First-principles data

1. HfO2 [Pca21], carbon–vacancy complex (C_O–Va_O), charge +3, spin 1/2, on the O site with 3 Hf at a mean 2.10 Å and the O site with 4 Hf at a mean 2.18 Å, about C1 symmetry, nucleus: Hf with 5 O at 2.05 to 2.13 Å and 1 C at 2.20 Å, 2.2 Å from the atom with the most spin: HSE (remark: the electron may be partly the host's own; the isotropic part lacks core polarization) isotropic component of the ¹⁷⁷Hf hyperfine tensor 53.4 MHz, ¹⁷⁷Hf dipolar HFC A_dip (A∥ = A_iso + 2A_dip) 6.96 MHz